First-principles data

* InCuIrTi in #216, cell parameters taken from ZrIrCuIn: PET-OMat-S (machine-learned potential) B0 103 GPa
* CoSrSb in #194, cell parameters taken from SrPdSb: HSE06 (remark: doubtful) B0 47 GPa